r2SCAN+rVV10 run on stack of two oppositely oriented SnSe₂ monolayers in the AbC CbA arrangement, anion sites in capitals, lowest plane first, at a biaxial strain of -4% (remark: not checked against measurements) finished: E − E(AbC AcB) = 72.17 meV per unit cell, distance from the top atomic plane of the lower layer to the bottom atomic plane of the upper layer = 3.864 Å
DD-r2SCAN run on corundum (alumina), phosphorus at the aluminum position, total magnetic moment 0 μB for q = -2 and 1 μB for q = -3 (remark: a lower electronic state was found; one charge is never the lowest (negative U); the carrier changes its orbital on the way; from an extrapolated curve; such barriers missed their lab check, and real ones can be far lower) finished: E_b,n (classical, CC diagram, q = -2 before capture) = 0.04 eV
rev-vdW-DF2//r2SCAN+rVV10 run on rearranged form of amorphous SiO2 with OH, after adsorbing 0.7 HF per nm², reaction HF(g) → HF(surface, split or whole), 1.45 nm² cell (remark: not checked against measurements; a rebuilt layer, which a real surface needn't reach; one patch of a glass that a learned potential made) finished: mean ΔE_rxn from zero up to this coverage = -1.09 eV
r²SCAN run on ZrSi2 in Cmcm, H trapped at a vacancy of Si, the lowest of the inequivalent Si sites, H next to 2 Zr and 2 Si finished: q_Bader(H) = -0.50 e, V_Bader(H) = 6.6 Å3
r2SCAN+rVV10 run on free-standing (001) slab of monoclinic (P21/c) Hf₀.₅Zr₀.₅O₂ with 7 cation layers, clean surfaces, Hf and Zr occupying alternate lattice planes (remark: not checked against measurements) finished: mean cation q_Bader (cation layer 7 from the higher-E_vac face) = 2.59 e
TASK on r2SCAN+rVV10 geometries run on short-circuited Ir(001)/KNbO₃(001)/Ir(001) capacitor with a tetragonal P4mm film, 17 cation planes thick, ending in KO, fcc Ir strained to fit the film, abrupt single-domain model (remark: the same calculation in HSE06 missed its lab check; carriers spilled into the film in r2SCAN+rVV10, so barriers and fields reflect a pinned band edge, not the interface) finished: electron SBH at the interface on the tail side of the polarization vector = 0.72 eV, electron injection barrier at the electrode to which the polarization points = 0.10 eV, hole SBH at the interface on the tail side of the polarization vector = 1.72 eV, p-type SBH (polarization into the interface) = 2.34 eV
scalar-relativistic ωB97M-V run on isolated neutral Ca–Tc diatomic system, most stable electronic state found, E = 0 for the dissociated atoms (remark: not checked against measurements) finished: interaction energy at a separation of 2 Å = 0.525 eV, interaction energy at a separation of 2.2 Å = -0.100 eV
PBEsol ΔSCF on r2SCAN+rVV10 geometries run on bare CoSi2(111), ending in a Si-Co-Si trilayer, F atom (bonded to Si of the surface; one of 3 alike) of reacted SF4 (split into FS (on Co and Si) and 3 × F (on Si)), coverage 0.91 per nm² (remark: not checked against measurements; other products may be lower) finished: F 1s XPS chemical shift (work function of the adsorbate-free surface added) from the average of the chemically distinct F atoms bonded to S in gas-phase SF₄ = -3.83 eV
RPBE run on Σ5 (310)[001] symmetric tilt grain boundary in C11b WSi2 (remark: not checked against measurements) finished: grain-boundary energy, γ_GB = 1.318 J/m²
DD-RSH-CAM run on m-zirconia, chromium at the zirconium position finished: d_NN(Cr–O) at q = -1 = 1.93 Å, Cr displacement from the ideal lattice site, charge state -1 = 0.27 Å, d_NN(Cr–O) at q = -2 = 2.00 Å, Cr displacement from the ideal lattice site, charge state -2 = 0.49 Å
transition-state theory on optB88-vdW//r2SCAN+rVV10 run on amorphous Ta₂O₅ film surface with an areal OH density of 4.7/nm², H2O adsorbed on a full inhibitor layer of butylphosphonic acid (bound by BuPO3H2 + OH* → PC4H10O3* + H2O; 4.7 per nm²), in-plane cell area 1.27 nm² (remark: r2SCAN+rVV10 missed its lab check on layers' densities and losses; one patch of a glass that a learned potential made; the reference surface relaxed to a lower form; the slab has a lower form) finished: Arrhenius desorption activation energy of the intact molecule at 250 °C = 0.55 eV, log10 k_des (k_des in s⁻¹) for desorption of the intact molecule at 150 °C = 9.4, log10 k_des (k_des in s⁻¹) for desorption of the intact molecule at 250 °C = 10.6, log10 k_des (k_des in s⁻¹) for desorption of the intact molecule at 350 °C = 11.5, log10 k_des (k_des in s⁻¹) for desorption of the intact molecule at 450 °C = 12.1
rev-vdW-DF2//r2SCAN+rVV10 run on clean (101̄0)-oriented slab of wurtzite ZnO, reaction Zn(CH3COO)* + CH3COOH(g) → Zn(CH3COO)2* + H* (on O) at a top Zn atom (originally bonded to 3 O), 1.34 nm² slab cell (remark: not checked against measurements; a state may be metastable) finished: ligand-uptake reaction energy = -1.45 eV
rev-vdW-DF2 run on solid Mo(C4H6)(C5H5)(allyl) (C4H6 has SMILES C=CC=C), molecular solid crystallizing in P21/c, primitive cell containing 4 formula units finished: ρ_calc = 1.715 g/cm³, lattice constant along the unique axis = 7.377 Å
HSE06 ΔSCF on r2SCAN+rVV10 geometries run on Si(111) with OH chemisorbed on all top-layer Si atoms, one per atom, Cl atom (in Cl3Hf; bonded to Hf; one of 3 alike) of the adsorbed product of the step O-H* + HfCl4 → O-HfCl3* + HCl, areal coverage of 0.87 per square nanometer (remark: not checked against measurements; an idealized termination; the product may have lower forms) finished: chemical shift ΔE_b of the chlorine 2p3/2 binding energy relative to chlorine bonded to hafnium in HfCl₄ vapour = -3.14 eV
r2SCAN + spin-orbit coupling + Boltzmann transport with a constant mean free path run on Sn₂NiLa in Cmcm, geometry optimized at the r²SCAN level, axis convention a < c < b (remark: the same calculation in r2SCAN missed its lab check) finished: apparent charge-carrier density from the modulus of the mean Hall constant at 295 K = 1.95 ×10²² cm⁻³, Hall mobility per nm of mean free path at 295 K = 1.75 cm²/Vs
r²SCAN run on an α-In2Se3-type monolayer of Ga2S3, at -4% biaxial strain, in a form that is polar, but stacked as AbBaC, on the polar form's lattice (remark: not checked against measurements) finished: energy difference ΔE with respect to the polar phase = 10.89 meV per 5-atom cell